Computed values

NbSi2 (P6222), free-standing 0.45 nm diameter [10-10] nanowire, 9 atoms per repeat, as Nb3Si6, 300 K, current along the wire by r²SCAN (remark: not checked against measurements; partly reconstructed from the ideal cut) => ballistic conductance 1.91 G₀, ballistic conductance per cross-sectional area 0.937 ×10¹⁵ S/m², ratio to the bulk's ballistic conductance per area 2.72, ratio to the bulk's conductivity (at the same constant relaxation time) 4.69